Computed values

According to HSE06 on r²SCAN geometries, a Ga atom (bonded to 4 O; 2.56 Å from the defect) at an O vacancy holding one H (charge +1; as H on metal; the missing O was bonded to 2 In and 2 Ga; nearest metals Ga at 1.9 Å, In at 2.2 Å, Ga at 2.6 Å, In at 2.8 Å and In at 3.5 Å) in a-InGaZnO4 obtained at a quenching rate of 270 K ps⁻¹ (remark: such values missed their lab check; a learned potential made the glass) has a nuclear quadrupole coupling constant C_Q of ⁷¹Ga of 32.5 MHz.